With GFN1-xTB (tight binding), we obtain for beryllium selenide (BeSe) (space group P4_2/mnm) a volume per atom of 17.9 Å^3/atom.